DFT results

Q: What does r2SCAN with HSE06 band edges give for IrGe/Ge(001)?
A: The electron barrier is 0.696 eV and the hole barrier is -0.0432 eV.

Task: estimate the r2SCAN+rVV10 with HSE06 band edges result for C2/m TiO(001) on R-3m Ba2PCl(0001) (remark: this method failed a lab check: a barrier's change between two metals on one substrate).
Answer: electron barrier 0.452 eV and hole barrier 1.36 eV

Task: estimate the r2SCAN+rVV10 with HSE06 band edges result for CoSn₂(110) [I4/mcm] on MgSb₂O₆(101) [P4₂/mnm], coincidence cell 2 (remark: this method failed a lab check: a barrier's change between two metals on one substrate).
Answer: electron barrier -0.0157 eV and hole barrier 3.29 eV

Task: estimate the r2SCAN+rVV10 with HSE06 band edges result for ZrSiS(001) [P4/nmm] on CaS(100) [Fm3̄m] (remark: this method failed a lab check: a barrier's change between two metals on one substrate).
Answer: electron barrier 2.64 eV and hole barrier 0.760 eV

Task: estimate the r2SCAN+rVV10 with HSE06 band edges result for Fd-3m LaRu2(100) on Fm-3m CaS(100) (remark: this method failed a lab check: a barrier's change between two metals on one substrate).
Answer: electron barrier 0.885 eV and hole barrier 2.51 eV

Task: estimate the r2SCAN with HSE06 band edges result for YSi/Ge(110).
Answer: electron barrier 0.436 eV and hole barrier 0.217 eV

Q: What does r2SCAN+rVV10 with HSE06 band edges give for Au(110) [Fm3̄m] on PbTiO₃(210) [P4mm], coincidence cell 2 (remark: this method failed a lab check: a barrier's change between two metals on one substrate)?
A: The electron barrier is 1.54 eV and the hole barrier is 1.32 eV.

Task: estimate the r2SCAN with HSE06 band edges result for Sc/GaP(001) (remark: this method failed a lab check: a barrier's change between two contacts on one III–V crystal; this method failed a lab check: a barrier's change between two nitrides or other such compounds on Si or Ge).
Answer: electron barrier 0.745 eV and hole barrier 1.49 eV